Calculated properties

PBEsol + transition-state theory with r2SCAN vibrations gives Al3 Y1 (P6_3/mmc) (stoichiometric composition) (remark: the same calculation in r2SCAN missed its lab check on diffusion in compounds; a lower path may exist) an activation energy for net-transport (non-tracer) diffusion of Y along the c axis at 300 °C of 4.54 eV, a base-10 logarithm of the net-transport diffusion coefficient of yttrium along [001], as distinct from its tracer value, in cm²/s at 100 °C of -59.1, a base-10 logarithm of the net-transport diffusion coefficient of yttrium along [001], as distinct from its tracer value, in cm²/s at 300 °C of -37.7 and a base-10 logarithm of the net-transport diffusion coefficient of yttrium along [001], as distinct from its tracer value, in cm²/s at 400 °C of -31.7.
HISS predicts that Y on Al's site next to a vacancy of Al in wurtzite AlN (P63mc) (net spin 2 μB at charge +1 and 3 μB at charge 0, in a metastable form at charge 0) (remark: the same atoms are lower as another defect; a lower electronic state was found; such values missed their lab check) has a PL band width W(0 K) for electron capture by the +1 state of 0.60 eV and a 0 K emission peak width (FWHM) for capture of a VBM hole by the 0 charge state of 0.63 eV.